{"compound": "V single atom on defective free-standing 1H-MoS₂ monolayer with one missing Mo atom", "system": "adsorption geometry, 80-atom sheet under periodic boundary conditions", "method": "HSE06+rVV10 on r2SCAN+rVV10 geometries", "HOMO energy relative to the vacuum level on the atom's side [eV]": -5.69, "LUMO energy relative to the vacuum level on the atom's side [eV]": -4.96}
{"compound": "one Li atom on a free-standing pristine HfS₂ monolayer with the octahedral 1T structure", "system": "adsorption geometry, 48-atom sheet under periodic boundary conditions", "method": "r2SCAN+rVV10", "remark": "the spin state depends on the k-mesh", "HOMO energy relative to the vacuum level on the atom's side [eV]": -4.70, "LUMO energy relative to the vacuum level on the atom's side [eV]": -4.63}
{"compound": "one Pd atom on a free-standing pristine HfSe₂ monolayer with the octahedral 1T structure", "system": "adsorption geometry, 48-atom sheet under periodic boundary conditions", "method": "r2SCAN+rVV10", "HOMO energy relative to the vacuum level on the atom's side [eV]": -5.64, "LUMO energy relative to the vacuum level on the atom's side [eV]": -4.86}
{"compound": "lone ruthenium atom on a free-standing one-layer 1H-WSe₂ membrane with a small pore of two neighbouring missing Se columns", "system": "adsorption geometry, 77-atom sheet under periodic boundary conditions", "method": "r2SCAN+rVV10", "HOMO energy relative to the vacuum level on the atom's side [eV]": -5.04, "LUMO energy relative to the vacuum level on the atom's side [eV]": -4.48}
{"compound": "isolated Ni atom on a suspended pristine InSe monolayer", "system": "adsorption geometry, 64-atom sheet under periodic boundary conditions", "method": "HSE06+rVV10 on r2SCAN+rVV10 geometries", "HOMO energy relative to the vacuum level on the atom's side [eV]": -6.04, "LUMO energy relative to the vacuum level on the atom's side [eV]": -4.15}
{"compound": "isolated Cr atom on a suspended pristine GaSe monolayer", "system": "adsorption geometry, 64-atom sheet under periodic boundary conditions", "method": "r2SCAN+rVV10", "HOMO energy relative to the vacuum level on the atom's side [eV]": -5.24, "LUMO energy relative to the vacuum level on the atom's side [eV]": -3.59}
{"compound": "Pd adatom on freestanding h-BN monolayer with one B vacancy and 3 O substituents on its rim", "system": "adsorption geometry, 71-atom sheet under periodic boundary conditions", "method": "r2SCAN+rVV10", "HOMO energy relative to the vacuum level on the atom's side [eV]": -4.68, "LUMO energy relative to the vacuum level on the atom's side [eV]": -2.42}
{"compound": "one Sb atom on a free-standing pristine PtSe₂ monolayer with the octahedral 1T structure", "system": "adsorption geometry, 48-atom sheet under periodic boundary conditions", "method": "r2SCAN+rVV10", "HOMO energy relative to the vacuum level on the atom's side [eV]": -5.22, "LUMO energy relative to the vacuum level on the atom's side [eV]": -4.72}
{"compound": "one Na atom on free-standing pristine monolayer 1T-PtSe2", "system": "where it lands, in a periodic sheet of 48 atoms", "method": "HSE06+rVV10 on r2SCAN+rVV10 geometries", "remark": "the spin state depends on the k-mesh", "HOMO energy relative to the vacuum level on the atom's side [eV]": -4.07, "LUMO energy relative to the vacuum level on the atom's side [eV]": -3.47}
{"compound": "Ag single atom + 2 V_S (adjacent, both top layer) in free-standing 1H-WS₂ monolayer", "system": "adsorbed from above, 79-atom sheet supercell", "method": "r2SCAN+rVV10", "HOMO energy relative to the vacuum level on the atom's side [eV]": -4.80, "LUMO energy relative to the vacuum level on the atom's side [eV]": -4.45}
{"compound": "one Sc atom on a free-standing pristine PtS₂ monolayer with the octahedral 1T structure", "system": "adsorption geometry, 48-atom sheet under periodic boundary conditions", "method": "HSE06+rVV10 on r2SCAN+rVV10 geometries", "HOMO energy relative to the vacuum level on the atom's side [eV]": -5.64, "LUMO energy relative to the vacuum level on the atom's side [eV]": -4.56}
{"compound": "single Ag atom on S-deficient freestanding monolayer 1T-PtS₂, one S atom removed from the top surface", "system": "adsorbed from above, 47-atom sheet supercell", "method": "HSE06+rVV10 on r2SCAN+rVV10 geometries", "HOMO energy relative to the vacuum level on the atom's side [eV]": -5.49, "LUMO energy relative to the vacuum level on the atom's side [eV]": -4.76}
{"compound": "isolated yttrium atom on a free-standing hexagonal BN monolayer with a quadruple vacancy, formed by removing one N atom and the three atoms bonded to it", "system": "adsorption geometry, 68-atom sheet under periodic boundary conditions", "method": "r2SCAN+rVV10", "HOMO energy relative to the vacuum level on the atom's side [eV]": -5.90, "LUMO energy relative to the vacuum level on the atom's side [eV]": -5.41}
{"compound": "one Li atom on free-standing pristine monolayer 1T-SnS2", "system": "where it lands, in a periodic sheet of 48 atoms", "method": "r2SCAN+rVV10", "remark": "the spin state depends on the k-mesh", "HOMO energy relative to the vacuum level on the atom's side [eV]": -4.87, "LUMO energy relative to the vacuum level on the atom's side [eV]": -4.76}
{"compound": "single Ni atom on freestanding 1T-HfSe₂ monolayer with two Se vacancies at nearest sites on opposite faces", "system": "adsorption geometry, 46-atom sheet under periodic boundary conditions", "method": "HSE06+rVV10 on r2SCAN+rVV10 geometries", "remark": "the spin state depends on the k-mesh", "HOMO energy relative to the vacuum level on the atom's side [eV]": -5.00, "LUMO energy relative to the vacuum level on the atom's side [eV]": -4.71}
{"compound": "one cadmium atom on free-standing monolayer 1H-WS₂ with one tungsten vacancy", "system": "adsorption geometry, 80-atom sheet under periodic boundary conditions", "method": "HSE06+rVV10 on r2SCAN+rVV10 geometries", "HOMO energy relative to the vacuum level on the atom's side [eV]": -5.71, "LUMO energy relative to the vacuum level on the atom's side [eV]": -5.17}
{"compound": "lone aluminum atom on a free-standing one-layer 1H-WSe₂ membrane with a small pore of two neighbouring missing Se columns", "system": "adsorption geometry, 77-atom sheet under periodic boundary conditions", "method": "r2SCAN+rVV10", "HOMO energy relative to the vacuum level on the atom's side [eV]": -5.12, "LUMO energy relative to the vacuum level on the atom's side [eV]": -4.60}
{"compound": "one zinc atom on free-standing monolayer 1H-WSe₂ with one tungsten vacancy", "system": "adsorbed from above, 80-atom sheet supercell", "method": "HSE06+rVV10 on r2SCAN+rVV10 geometries", "HOMO energy relative to the vacuum level on the atom's side [eV]": -5.39, "LUMO energy relative to the vacuum level on the atom's side [eV]": -4.75}
{"compound": "isolated Li atom on a suspended pristine GaSe monolayer", "system": "adsorption geometry, 64-atom sheet under periodic boundary conditions", "method": "HSE06+rVV10 on r2SCAN+rVV10 geometries", "remark": "the spin state depends on the k-mesh", "HOMO energy relative to the vacuum level on the atom's side [eV]": -3.25, "LUMO energy relative to the vacuum level on the atom's side [eV]": -2.95}
{"compound": "one Zn atom on free-standing pristine monolayer 1T-HfS2", "system": "where it lands, in a periodic sheet of 48 atoms", "method": "r2SCAN+rVV10", "HOMO energy relative to the vacuum level on the atom's side [eV]": -5.91, "LUMO energy relative to the vacuum level on the atom's side [eV]": -5.09}
{"compound": "one Ir atom on a free-standing pristine PtS₂ monolayer with the octahedral 1T structure", "system": "adsorption geometry, 48-atom sheet under periodic boundary conditions", "method": "r2SCAN+rVV10", "HOMO energy relative to the vacuum level on the atom's side [eV]": -5.60, "LUMO energy relative to the vacuum level on the atom's side [eV]": -5.14}
{"compound": "single Co adatom on a free-standing pristine 1H-MoTe₂ monolayer", "system": "adsorption geometry, 63-atom sheet under periodic boundary conditions", "method": "HSE06+rVV10 on r2SCAN+rVV10 geometries", "HOMO energy relative to the vacuum level on the atom's side [eV]": -4.29, "LUMO energy relative to the vacuum level on the atom's side [eV]": -3.68}
{"compound": "one Cs atom on a free-standing pristine HfS₂ monolayer with the octahedral 1T structure", "system": "adsorption geometry, 48-atom sheet under periodic boundary conditions", "method": "HSE06+rVV10 on r2SCAN+rVV10 geometries", "remark": "the spin state depends on the k-mesh", "HOMO energy relative to the vacuum level on the atom's side [eV]": -3.73, "LUMO energy relative to the vacuum level on the atom's side [eV]": -3.49}
{"compound": "single K atom on freestanding 1H-MoTe₂ monolayer with one Te vacancy in the top Te layer", "system": "adsorbed from above, 62-atom sheet supercell", "method": "r2SCAN+rVV10", "HOMO energy relative to the vacuum level on the atom's side [eV]": -4.25, "LUMO energy relative to the vacuum level on the atom's side [eV]": -3.58}
{"compound": "single Ir adatom on a free-standing pristine 1H-MoTe₂ monolayer", "system": "adsorption geometry, 63-atom sheet under periodic boundary conditions", "method": "HSE06+rVV10 on r2SCAN+rVV10 geometries", "HOMO energy relative to the vacuum level on the atom's side [eV]": -5.09, "LUMO energy relative to the vacuum level on the atom's side [eV]": -4.23}
{"compound": "one Cu atom on free-standing monolayer 1H-MoS2 with two neighbouring empty S columns", "system": "where it lands, in a periodic sheet of 77 atoms", "method": "r2SCAN+rVV10", "HOMO energy relative to the vacuum level on the atom's side [eV]": -5.54, "LUMO energy relative to the vacuum level on the atom's side [eV]": -5.05}
{"compound": "single Mo atom on freestanding InSe monolayer with one Se vacancy in the top Se layer", "system": "adsorbed from above, 63-atom sheet supercell", "method": "r2SCAN+rVV10", "HOMO energy relative to the vacuum level on the atom's side [eV]": -5.50, "LUMO energy relative to the vacuum level on the atom's side [eV]": -4.49}
{"compound": "single Cr atom on freestanding 1H-phase MoTe₂ monolayer with two Te vacancies on opposite faces at nearest sites", "system": "adsorption geometry, 61-atom sheet under periodic boundary conditions", "method": "r2SCAN+rVV10", "HOMO energy relative to the vacuum level on the atom's side [eV]": -4.60, "LUMO energy relative to the vacuum level on the atom's side [eV]": -3.92}
{"compound": "single Ir atom on freestanding monolayer 1H-MoSe₂ with an O_Se substitutional defect in the upper face", "system": "adsorbed from above, 81-atom sheet supercell", "method": "HSE06+rVV10 on r2SCAN+rVV10 geometries", "HOMO energy relative to the vacuum level on the atom's side [eV]": -5.57, "LUMO energy relative to the vacuum level on the atom's side [eV]": -4.28}
{"compound": "one Nb atom on free-standing monolayer 1H-WS2 with one W vacancy", "system": "where it lands, in a periodic sheet of 80 atoms", "method": "HSE06+rVV10 on r2SCAN+rVV10 geometries", "HOMO energy relative to the vacuum level on the atom's side [eV]": -6.17, "LUMO energy relative to the vacuum level on the atom's side [eV]": -5.80}
{"compound": "single Au adatom on free-standing monolayer h-BN with an H-terminated six-atom ring vacancy (6 rim atoms, one H each)", "system": "adsorption geometry, 72-atom sheet under periodic boundary conditions", "method": "HSE06+rVV10 on r2SCAN+rVV10 geometries", "HOMO energy relative to the vacuum level on the atom's side [eV]": -5.44, "LUMO energy relative to the vacuum level on the atom's side [eV]": -3.73}
{"compound": "free-standing monolayer h-BN with a single B vacancy, at 6% biaxial tension", "system": "71-atom supercell of the sheet", "method": "HSE06+rVV10 on r2SCAN+rVV10 geometries", "ε_HOMO relative to E_vac [eV]": -6.78, "LUMO level (vacuum level = 0) [eV]": -4.36}